DFT results

YAlNb2O8 (space group C2) by vdW-DF-cx (remark: doubtful: the cell and its end members may not have kept one structure) -> energy of mixing from YNbO4 and AlNbO4 in the C2/c structure 74.28 meV/atom